[r²SCAN with HSE06 band edges] ScInF4 [C2/c, No. 15], In on the Sc site, under the most favorable growth conditions for the defect (remark: further charges may be stable): ΔEf(q = 0) with the Fermi energy at the VBM = -0.03 eV
[r²SCAN with HSE06 band edges] YCuTeS [P21/c, No. 14], Fe substituting for Cu, under the most favorable growth conditions for the defect (remark: further charges may be stable): midgap formation energy = 0.85 eV